First-principles data

A (010) slab of As1 Ba2 N1 Zn1 (P21/m) (4.1 Å film) was studied in r2SCAN, where its surface energy per unit area equals 0.55 J/m^2. Within r2SCAN, a (311) slab of Ni1 Si2 (Fm-3m) (4.9 Å film) is found to have a surface energy per unit area of 1.67 J/m^2. Within PET-OMat-S (machine-learned potential), a (110) slab of Mn1 Pd4 (I4/m) (4.3 Å film) (remark: not the ground state) is found to have a surface energy per unit area of 1.76 J/m^2. Within PET-OMat-S (machine-learned potential), a (010) slab of Mo3 Nb1 Ti2 (Amm2) (4.4 Å film) is found to have a surface energy per unit area of 2.19 J/m^2. A (010) slab of Pb4 Se5 Sr1 (Immm) (9.2 Å film) was studied in PET-OMAD-S (machine-learned potential), where its surface energy per unit area equals 0.30 J/m^2. A (10-10) slab of Al6 Ni1 Zn2 (P-62m) (17.9 Å film) was studied in r2SCAN, where its surface energy per unit area equals 0.93 J/m^2. Within r2SCAN, the (110) surface of Y3AgCu2 (P4/mmm) (7.4 Å film) is found to have a surface energy per unit area of 1.16 J/m^2. Within PBEsol, the (100) surface of FeRhPd (P4/nmm) (6.7 Å film) is found to have a surface energy per unit area of 2.37 J/m^2. Within r2SCAN, a (110) slab of Ag5 Au4 (I4/mmm) (12.2 Å film) is found to have a surface energy per unit area of 0.96 J/m^2. Within BEEF-vdW, a (10-10) slab of Ni1 Ru5 (R32) (5.3 Å film) (remark: doubtful: it includes the strain energy of another functional's geometry) is found to have a surface energy per unit area of 3.13 J/m^2. Within HSE12s, a (100) slab of Mo7 V5 (C2/m) (12.9 Å film) (remark: doubtful: it includes the strain energy of another functional's geometry) is found to have a surface energy per unit area of 3.24 J/m^2. A (11-20) slab of Ba1 Cu1 Sr2 (R-3m) (8.7 Å film) was studied in r²SCAN+SOC (remark: doubtful: it includes the strain energy of another functional's geometry), where its surface energy per unit area equals 0.47 J/m^2.